Calculated properties

formula & symmetry & case & method & remark & substitutional energy [eV] \\
\hline
β-nickel monoaluminide & - & In-on-Ni substitution ($\mathrm{In_{Ni}}$), 1 in every 16 substituted & LDA & doubtful: it includes the strain energy of another functional's geometry & 3.11 \\
HfSn3S2Se6 & Pm & Cl substituting for S (next to 3 Sn), 1 in 8 & LDA & doubtful: it includes the strain energy of another functional's geometry & -1.19 \\
As$_2$Ga$_6$NP$_3$ & #6 & Hg-on-Ga substitution ($\mathrm{Hg_{Ga}}$) (site 5 of 6), 1 in every 12 substituted & MS0 & doubtful: it includes the strain energy of another functional's geometry & 1.33 \\
TaSi$_2$ (tantalum disilicide) & #151 & Nb-on-Si substitution ($\mathrm{Nb_{Si}}$), 1 in every 18 substituted & GGA-PBEsol & - & 2.14 \\
Mg$_9$Si$_5$ & #176 & Ge-on-Si substitution ($\mathrm{Ge_{Si}}$) (site 2 of 3), 1 in every 10 substituted & PBEsol+D3 & doubtful: it includes the strain energy of another functional's geometry & -0.31 \\
Cu$_2$O$_3$Sr & #65 & Ti-on-Sr substitution ($\mathrm{Ti_{Sr}}$), 1 in every 6 substituted & PET-OMat-S (machine-learned potential) & - & -0.11 \\
monteponite (cadmium monoxide) & - & vanadium-on-Cd substitution, 1 in every 16 substituted & r2SCAN+rVV10 & doubtful: the run may have ended in a false, metastable or unconverged electronic or spin state & -1.88 \\
In$_7$Sc$_3$ & #2 & Hf-on-Sc substitution ($\mathrm{Hf_{Sc}}$) (next to 10 In and 2 Sc), 1 in every 9 substituted & r²SCAN & - & 0.74 \\
InGa7TeSe7 & P3m1 & Cl substituting for Se (site 3 of 7), 1 in 21 & r2SCAN+D3(BJ) & - & 0.95 \\
Sr2CdO3 & Imm2 & Ga substituting for Cd, 1 in 5 & GGA-PBEsol & - & -0.84 \\
BaZrO$_3$ (barium zirconium oxide) & #140 & Bi-on-Zr substitution ($\mathrm{Bi_{Zr}}$), 1 in every 8 substituted & WC & doubtful: it includes the strain energy of another functional's geometry & 8.68 \\
EuPt4In & F-43m & K substituting for Eu, 1 in 4 & HSE06 & doubtful: it includes the strain energy of another functional's geometry & 2.83 \\
YB$_4$ (yttrium tetraboride) & #127 & Sc-on-Y substitution ($\mathrm{Sc_{Y}}$), 1 in every 8 substituted & r2SCAN+SOC & - & 0.73 \\
Cd2Zn3Te5 & Cm & Al substituting for Cd (site 2 of 2), 1 in 6 & HSE06 & doubtful: it includes the strain energy of another functional's geometry & 1.52 \\
BaGa$_9$Ir$_2$ & #191 & Ru-on-Ir substitution ($\mathrm{Ru_{Ir}}$), 1 in every 4 substituted & SG4 & doubtful: it includes the strain energy of another functional's geometry & 0.18 \\
B8 aluminium arsenide & - & N-on-As substitution ($\mathrm{N_{As}}$), 1 in every 24 substituted & OFR2 & doubtful: it includes the strain energy of another functional's geometry & -0.01 \\
Al$_3$As$_2$P & #119 & Ge-on-Al substitution ($\mathrm{Ge_{Al}}$) (next to 2 As and 2 P), 1 in every 15 substituted & mBEEF & - & 2.44 \\
post-perovskite magnesium metagermanate & #63 & Co-on-Ge substitution ($\mathrm{Co_{Ge}}$), 1 in every 6 substituted & HSE06 & - & 2.33 \\
Sc2VO5 & I-4 & Nb substituting for V (4-fold site), 1 in 5 & r²SCAN & doubtful & -0.57 \\
Ni$_2$SbSn$_2$ & #2 & Bi-on-Sb substitution ($\mathrm{Bi_{Sb}}$), 1 in every 6 substituted & HSE06 & - & 0.45 \\
Ga$_2$NV$_3$ & #213 & F-on-N substitution ($\mathrm{F_{N}}$), 1 in every 4 substituted & GGA-PBEsol & - & 1.46 \\
Cs$_3$Hg$_2$RbSn$_2$ & #6 & Ba-on-Rb substitution ($\mathrm{Ba_{Rb}}$), 1 in every 4 substituted & HSE06 & doubtful & -0.17 \\
Cd$_2$HgMgS$_4$ & #121 & Be-on-Mg substitution ($\mathrm{Be_{Mg}}$), 1 in every 4 substituted & HSE06 & - & 1.19 \\
Ga$_6$Ti & #194 & Mg-on-Ti substitution ($\mathrm{Mg_{Ti}}$), 1 in every 6 substituted & HSE06 & doubtful & 1.93 \\